According to vdW-DF-C09, a neutral Si vacancy defect in strontium disilicide (SrSi₂) [R3̄m] (periodic cell with 36 atoms) has a near-Fermi-level density of states (DOS, window half-width ≈ 0.4 eV) of 0.308 states/eV per atom. According to PET-OMat-S+D3(BJ) (machine-learned potential), CdPSe3 [R-3] has a volume per atom of 24.3 Å^3/atom. At the DFT (LDA) level, SbAs₃ [R3m] shows a volume per atom of 22.5 Å^3/atom. At the revPBE level, Ni₂Al₅(112̄0) surface [R3̄m] (film thickness 5.6 Å) (remark: doubtful) shows a near-Fermi-level density of states (DOS, window half-width ≈ 0.2 eV) of 0.621 states/eV per atom.